InIr4Ti3 in P4/mmm, tetragonal, neutral v_{In} defect, 32-atom cell, from the pure elements / r2SCAN+SOC (remark: doubtful: it includes the strain energy of another functional's geometry) / formation energy: 1.8 eV
cubic perovskite TlMnCl3 in Pm-3m, neutral Tl vacancy, 30-atom cell, from the pure elements / HSE06 (remark: doubtful: it includes the strain energy of another functional's geometry) / formation energy: 3.3 eV
AuCu2Pd5 in I4/mmm, tetragonal, neutral C_{i} defect, 32-atom cell, from the pure elements / HSE06 (remark: doubtful: it includes the strain energy of another functional's geometry) / formation energy: 0.8 eV
Nb2S8SnTi, neutral v_{Nb} defect (site 1 of 2) in a sheet, 36-atom cell, from the pure elements / PBEsol / formation energy: 4.6 eV
O6ScTi2V in R3, rhombohedral, neutral Ti_{i} defect, 40-atom cell, from the pure elements / r2SCAN+rVV10 (remark: doubtful: it includes the strain energy of another functional's geometry) / formation energy: 0.7 eV
Au4InP10 in R3m, rhombohedral, neutral N_{i} defect, 30-atom cell, from the pure elements / vdW-DF-C09 (remark: doubtful: it includes the strain energy of another functional's geometry) / formation energy: 1.3 eV
CaLa3Te4 in Cmmm, orthorhombic, neutral Ca_{i} defect, 32-atom cell, from the pure elements / MACE-MPA-0 (machine-learned potential) / formation energy: 2.9 eV
HgC4N2H4Br2 in C2/m, monoclinic, neutral v_{N} defect, 26-atom cell, from the pure elements / LDA (remark: doubtful: it includes the strain energy of another functional's geometry) / formation energy: 2.0 eV